Computed values

| compound | symmetry | case | method | remark | result |
|---|---|---|---|---|---|
| LaSmRh4Si4 | #65 | (010) biaxial strain, ε = -1% | PBEsol | - | density of states within about 0.2 eV of the Fermi level 1.249 states/eV per atom; spin polarisation near the Fermi level 65.87 %; mean in-plane stress, positive in tension -2.865 GPa |
| VCoGe2 | #129 | - | r²SCAN+SOC | - | density of states within about 0.2 eV of the Fermi level 0.696 states/eV per atom |
| Pt2PbGa2 | #194 | - | LDA | - | density of states within about 0.2 eV of the Fermi level 0.337 states/eV per atom |
| CsReCl6 | #166 | at 3 GPa | TASK | - | density of states within about 0.2 eV of the Fermi level 0.511 states/eV per atom; spin polarisation near the Fermi level 100 %; largest spin moment on one atom 1.911 μB |
| AgZnIn2 | #166 | (0001)-plane biaxial strain: +2.4%, cell clamped out of plane | LDA | - | density of states within about 0.2 eV of the Fermi level 0.337 states/eV per atom |
| HfPd4Sn3 | #166 | - | WC | - | density of states within about 0.2 eV of the Fermi level 0.442 states/eV per atom |
| Sc2NiGa2 | #38 | - | AM05 | - | density of states within about 0.2 eV of the Fermi level 0.671 states/eV per atom |
| AgNi2VS4 | P-42m | -1% biaxial strain in the (001) plane | r²SCAN | - | density of states within about 0.2 eV of the Fermi level 0.559 states/eV per atom; spin polarisation near the Fermi level -94.25 %; largest spin moment on one atom 0.701 μB |
| tungsten(IV) selenide | #11 | - | r²SCAN+D3(BJ) | doubtful | density of states within about 0.2 eV of the Fermi level 0.141 states/eV per atom |
| W2Pt4Ni3 | C2/m | +1.2% uniaxial strain along [100] | PBEsol | - | density of states within about 0.2 eV of the Fermi level 0.469 states/eV per atom; energy relative to the unstrained cell 1.738 meV/atom; uniaxial stress, positive in tension 3.414 GPa |
| Ba4Pt | #221 | - | AM05 | - | density of states within about 0.2 eV of the Fermi level 0.784 states/eV per atom |
| TiNiCuAl | #164 | - | TM | - | density of states within about 0.2 eV of the Fermi level 0.524 states/eV per atom |
| MnFeRhGe | F-43m | -1.6% biaxial strain in the (111) plane | LDA | - | density of states within about 0.2 eV of the Fermi level 0.627 states/eV per atom; mean Fermi velocity 1.765 10⁵ m/s; spin polarisation near the Fermi level 92.38 %; largest spin moment on one atom 2.816 μB; magnetocrystalline anisotropy (positive for an easy axis) -0.023 meV/atom; magnetocrystalline anisotropy per volume (positive for an easy axis) -0.305 MJ/m³ |
| HgIrF6 | #148 | - | TM | - | density of states within about 0.2 eV of the Fermi level 0.607 states/eV per atom; spin polarisation near the Fermi level -95.49 %; largest spin moment on one atom 0.716 μB |
| LaPd4Ga | #65 | - | r²SCAN-L | - | density of states within about 0.2 eV of the Fermi level 0.328 states/eV per atom |
| Ta4AuHgC2 | #187 | with the lattice vectors of Hf4AuHgC2 | WC | - | density of states within about 0.2 eV of the Fermi level 0.407 states/eV per atom |
| Co2PtNi | #51 | at 4 GPa | PBEsol | - | density of states within about 0.2 eV of the Fermi level 1.091 states/eV per atom; spin polarisation near the Fermi level -49.04 %; largest spin moment on one atom 1.702 μB |
| Pd3Pt2Fe3 | #166 | - | v2-sregTM | not the ground state | density of states within about 0.2 eV of the Fermi level 0.699 states/eV per atom; spin polarisation near the Fermi level -49.14 %; largest spin moment on one atom 3.122 μB |
| Ti4Mo3 | #139 | with the lattice vectors of V4Mo3 | r²SCAN | - | density of states within about 0.2 eV of the Fermi level 1.253 states/eV per atom |
| Hf3Zr2N4 | C2/m | at 7.5 GPa | MS2 | - | density of states within about 0.2 eV of the Fermi level 0.347 states/eV per atom |
| HfPd4Al3 | #166 | - | WC | - | density of states within about 0.2 eV of the Fermi level 0.476 states/eV per atom |
| V2CrSi6 | C222 | +3% biaxial strain in the (100) plane | WC | - | density of states within about 0.2 eV of the Fermi level 0.635 states/eV per atom |
| Mn2Fe3Ga4 | P-3m1 | at 12 GPa | rVV10 | - | density of states within about 0.2 eV of the Fermi level 0.909 states/eV per atom; spin polarisation near the Fermi level -48.16 %; largest spin moment on one atom 2.357 μB |
| BaAu2AlSn | #129 | at 2 GPa | rSCAN | - | density of states within about 0.2 eV of the Fermi level 0.515 states/eV per atom |
| NiAs-type scandium monotelluride | - | [1-100]–[11-20] shear strain: +1.5% | MS2 | - | density of states within about 0.2 eV of the Fermi level 0.765 states/eV per atom |
| ZrNbO4 | #166 | uniaxial strain ε = +1% along [0001] | LAK | - | density of states within about 0.2 eV of the Fermi level 1.067 states/eV per atom |
| NbCo3Al2 | #123 | - | LDA | - | density of states within about 0.2 eV of the Fermi level 0.529 states/eV per atom |
| Fe4NiAl2 | #166 | at 2 GPa | MS-B86bl | - | density of states within about 0.2 eV of the Fermi level 0.444 states/eV per atom; spin polarisation near the Fermi level 2.11 %; largest spin moment on one atom 2.248 μB |
| triuranium silicide | #221 | - | PBEsol+SOC | - | density of states within about 0.2 eV of the Fermi level 2.192 states/eV per atom; mean Fermi velocity 1.491 10⁵ m/s |
| TaIr3Al2 | #123 | at 20 GPa | HSE06 | - | density of states within about 0.2 eV of the Fermi level 0.208 states/eV per atom |
| ZrWSe2Te2 | #164 | - | r²SCAN | - | density of states within about 0.2 eV of the Fermi level 0.438 states/eV per atom |
| V3B4 | #71 | - | rSCAN | - | density of states within about 0.2 eV of the Fermi level 0.390 states/eV per atom |